Simulation summary

Crystal; Symmetry; Case; Method; Remark; Energy relative to the Immm order [meV/atom]
orthorhombic Au2SrBa3O; Cmmm; -; vdW-DF3-opt2; doubtful: it includes the strain energy of another functional's geometry; 59.28
orthorhombic CaSrBa2P2O; Cmme; -; TPSS; doubtful: it includes the strain energy of another functional's geometry; -7.697
orthorhombic SnHf2GeO8; Imm2; -; SevenNet-0 (machine-learned potential); -; 27.41
monoclinic SnSr2S3; C2/c; -; PBEsol+D3; doubtful: it includes the strain energy of another functional's geometry; 0.409
monoclinic Al3Se2S; C2/m; ordered variant in C2/m; SG4; doubtful: it includes the strain energy of another functional's geometry; 0.257
monoclinic GaNa2I3; C2/m; ordered variant in C2/m; HSE06 hybrid DFT; -; 1.596
BaSr2O3; C2/c; -; optPBE-vdW; doubtful: it includes the strain energy of another functional's geometry; -0.439
orthorhombic SrBa2O3; Immm; ordered variant in Imm2; rigid-ion Morse (force field); -; 0.000